Relaxed structures from a DFT study of these cases:
- a Si dangling bond (backed by two Si and one O) with added F near the interface of Al-doped HfO2/SiO2 on Si(001)
- a Si dangling bond (backed by two Si and one O) near the interface of Al-doped HfO2/SiO2 on Si(001)

They can include metastable forms and reference structures, such as a clean host or a free molecule. Learned potentials proposed many of the starting structures, and made any amorphous part.

A periodic cell (Al4FH4Hf30O130Si122, net moment 1 μB), relaxed in HSE06:
291
Lattice="10.8885 0 0 0 10.8885 0 1.0586 -0.7859 38.2747" pbc="T T T"
O 3 2.797 0.147
Si 9.416 9.182 0.283
Si 1.983 1.553 0.395
Si 9.972 4.255 0.459
Si 1.237 6.49 0.52
Si 6.481 0.758 0.564
Si 7.273 6.919 0.564
Si 4.842 9.927 0.643
Si 4.122 3.847 0.663
Si 0.248 2.617 1.655
Si 0.115 8.117 1.736
Si 8.333 10.765 1.693
Si 2.889 5.427 1.846
Si 5.716 8.127 1.846
Si 3.022 10.844 1.772
Si 5.668 2.577 1.851
Si 8.44 5.369 1.855
Si 9.732 1.279 2.987
Si 1.577 9.461 3.013
Si 1.558 3.972 3.135
Si 7.042 3.99 3.137
Si 4.291 6.782 3.147
Si 4.275 1.301 3.24
Si 9.718 6.788 3.218
Si 7.102 9.419 3.223
Si 0.223 -0.052 4.346
Si 5.67 -0.092 4.522
Si 8.412 2.621 4.464
Si 0.209 5.359 4.492
Si 5.674 5.39 4.479
Si 2.904 8.133 4.479
Si 2.919 2.675 4.559
Si 8.458 8.156 4.655
Si 1.539 1.282 5.833
Si 7.005 1.308 5.836
Si 4.311 4.046 5.843
Si 1.585 6.71 5.827
Si 9.729 4.012 5.85
Si 7.022 6.747 5.865
Si 4.282 9.457 5.867
Si 9.879 9.586 5.957
F 10.983 10.705 7.019
Si 2.923 -0.069 7.229
Si 8.306 -0.054 7.216
Si 5.649 2.669 7.203
Si 11.079 2.658 7.224
Si 2.951 5.384 7.204
Si 8.354 5.356 7.232
Si 0.222 8.013 7.22
Si 5.625 8.077 7.232
Si 1.574 4.033 8.542
Si 4.297 1.302 8.565
Si 9.687 1.289 8.574
Si 6.994 4.003 8.585
Si 4.269 6.73 8.593
Si 9.727 6.714 8.587
Si 1.551 9.418 8.573
Si 6.975 9.474 8.561
Si 11.056 -0.093 9.933
Si 8.348 2.637 9.943
Si 2.919 2.668 9.923
Si 5.637 5.371 9.94
Si 11.126 5.379 9.941
Si 2.911 8.098 9.944
Si 8.358 8.13 9.921
Si 5.657 -0.046 9.954
Si 1.542 1.277 11.238
Si 9.745 3.992 11.223
Si 4.282 4.013 11.307
Si 1.57 6.758 11.333
Si 6.982 6.779 11.26
Si 4.275 9.467 11.251
Si 9.684 9.485 11.334
Si 7.016 1.298 11.355
Si 8.415 5.402 12.512
Si 2.937 -0.043 12.59
Si 11.05 2.602 12.601
Si 5.588 8.126 12.643
Si 5.647 2.67 12.695
Si 2.957 5.398 12.681
Si 11.06 8.128 12.673
Si 8.338 -0.07 12.775
Si 1.545 3.984 13.882
Si 7.044 4.132 13.907
Si 4.277 1.279 14.016
Si 9.684 6.735 13.968
Si 1.568 9.514 13.958
Si 9.723 1.315 14.114
Si 4.295 6.752 14.098
Si 6.903 9.447 14.082
Si 2.728 2.512 15.249
Si 10.879 5.118 15.189
Si 6.217 5.901 15.217
Si 7.877 7.627 15.164
Si 0.573 0.246 15.339
Si 8.572 3.035 15.282
Si 3.022 8.315 15.348
Si 5.251 10.532 15.429
O 9.751 4.074 15.732
O 1.628 1.41 15.768
O 4.139 9.4 15.829
H 3.336 3.169 16.431
O 0.797 5.628 16.499
H 8.225 7.947 16.565
O 7.781 2.672 16.663
O 2.25 7.782 16.688
O 6.116 5.423 16.782
O 11.135 10.436 16.781
O 5.672 0.275 16.857
Si 1.167 6.86 17.458
O 9.679 1.416 17.824
O 10.69 7.637 17.813
Si 8.273 2.14 18.106
Si 10.49 0.077 18.154
O 4.022 5.145 18.236
Si 5.571 5.589 18.279
Si 5.983 0.108 18.442
O 7.184 1.153 18.716
O 6.518 9.507 18.719
O 9.512 9.807 18.691
O 1.764 6.3 18.842
O 5.701 7.096 18.82
O 8.269 7.571 18.977
Si 9.737 8.227 18.966
O 8.52 3.282 19.221
O 6.337 4.638 19.32
O 0.647 0.417 19.355
O 4.776 0.458 19.439
Si 2.905 5.3 19.382
Si 6.796 8.105 19.438
O 2.259 3.843 19.713
Si 7.55 4.103 20.212
O 10.43 8.067 20.413
O 3.566 5.913 20.724
O 8.476 5.311 20.804
Si 11.123 0.757 20.884
O 9.495 0.982 20.958
O 6.734 8.172 21.049
Si 2.234 3.102 21.147
O 6.815 0.207 21.322
O 0.926 2.143 21.344
Hf 4.826 0.72 21.408
O 3.547 2.254 21.45
O 6.906 3.249 21.443
Si 8.277 0.456 21.856
O 11.491 10.406 21.858
Si 9.07 5.681 22.247
O 1.876 7.905 22.197
Hf 10.855 8.579 22.225
O 3.814 10.18 22.214
O 2.067 4.287 22.271
O 10.622 5.437 22.532
Hf 2.953 6.328 22.527
Al 7.583 8.477 22.492
O 8.806 9.861 22.513
O 8.935 7.298 22.643
O 8.099 1.327 23.235
O 8.148 4.805 23.285
O 5.277 1.541 23.402
Hf 6.784 2.953 23.405
O 4.163 7.559 23.509
Al 0.818 4.451 23.575
Hf 2.879 9.344 23.664
O 6.924 8.885 24.076
O 0.76 8.781 24.244
O 5.131 3.83 24.339
O 1.866 5.77 24.281
O 10.378 3.758 24.603
Hf 8.515 -0.292 24.683
O 2.679 0.363 24.673
O 10.277 0.584 24.677
O 2.003 3.187 24.676
Hf 3.84 2.147 24.784
Hf 5.533 7.845 25.241
Hf 8.728 5.039 25.256
O 6.915 6.122 25.302
O 7.516 3.366 25.381
O 3.937 9.204 25.434
Hf 11.207 2.077 25.462
O 10.169 6.271 25.799
O 7.576 0.798 25.898
O 4.288 6.199 25.925
Hf 11.012 8.12 26.031
O 9.275 9.268 26.035
Hf 2.464 5.156 26.085
Hf 5.698 4.686 26.157
O 4.448 1.241 26.477
O 3.853 3.71 26.63
Hf 2.981 -0.261 26.727
O 1.61 1.437 26.863
O 1.524 6.746 27.016
O 6.25 8.436 27.02
O 1.43 9.283 27.123
Hf 8.065 2.207 27.203
O 10.079 2.193 27.189
O 0.952 4.233 27.154
O 8.661 4.599 27.356
O 6.249 3.197 27.595
O 6.096 5.801 27.919
O 10.015 7.653 27.886
Hf 10.406 5.622 28.007
Hf 8.73 9.248 28.048
O 3.818 9.043 28.233
Hf 4.429 2.337 28.342
O 7.941 0.321 28.355
Hf 0.981 2.571 28.515
O 3.089 0.722 28.622
Hf 5.603 7.636 28.738
Hf 2.027 7.937 28.664
O 3.605 6.574 29.028
O 2.775 3.356 29.117
O 10.219 9.987 29.074
Hf 7.095 4.662 29.203
O 7.636 8.215 29.335
O 7.948 2.776 29.437
O 5.419 0.891 29.508
O 10.824 4.05 29.484
O 11.654 6.534 29.608
O 5.211 3.846 29.833
O 8.912 5.726 29.77
Hf 3.85 -0.605 29.939
Hf 7.401 1.023 30.101
O 1.868 9.432 30.14
Hf 3.598 4.983 30.231
O 0.841 1.494 30.313
O 6.453 6.281 30.45
O 5.053 8.647 30.485
Al 8.083 7.063 30.737
Hf 10.956 -0.436 30.774
Hf 10.932 5.317 31.052
O 8.916 0.157 31.16
O 1.972 4.82 31.462
O 3.821 -0.105 31.827
O 6.56 0.273 31.844
O 4.044 6.112 31.822
Al 1.227 2.185 31.929
O 9.477 6.601 32.033
O 7.49 8.222 32
O 10.107 9.143 32.236
Hf 5.441 7.591 32.268
O 10.886 3.448 32.379
O 0.931 7.033 32.533
O 11.473 0.647 32.649
O 2.773 2.461 32.647
Si 5.152 -0.023 32.692
Hf 7.973 9.992 32.761
Si 10.385 7.679 32.901
O 7.3 3.441 33.157
O 6.286 6.033 33.221
Hf 2.558 6.005 33.261
O 5.684 9.445 33.259
O 3.53 7.978 33.367
O 5.124 1.362 33.497
O 4.709 3.903 33.545
O 9.176 1.419 33.619
Si 3.957 2.469 33.723
Si 6.206 4.543 33.765
Si 10.965 3.706 34.047
Si 10.697 0.93 34.052
Si 8.311 2.718 34.226
O 1.073 4.907 34.224
O 10.119 7.963 34.494
O 9.435 3.845 34.585
O 3.507 -0.461 34.674
O 7.622 -0.471 34.683
O 11.427 2.243 34.659
Si 3.218 8.84 34.718
O 10.671 -0.365 34.989
O 3.482 5.849 35.008
O 1.634 8.624 34.976
O 3.519 2.096 35.249
O 6.628 4.571 35.309
O 7.504 2.045 35.438
Si 11.024 8.988 35.433
Si 7.092 0.518 35.85
Si 3.899 0.624 35.85
O 4.045 8.206 35.944
O 5.485 0.46 36.155
Si 3.917 6.63 36.331
Si 6.387 4.949 36.836
O 5.326 6.152 36.943
O 10.869 8.874 37.023
O 2.927 0.245 37.102
O 7.86 0.224 37.24
H 10.36 2.923 37.526
O 7.765 5.42 37.493
O 2.823 6.506 37.493
H 5.628 8.812 37.504
O 5.852 3.639 37.582
O 1.257 4.573 38.236
O 9.384 7.232 38.261
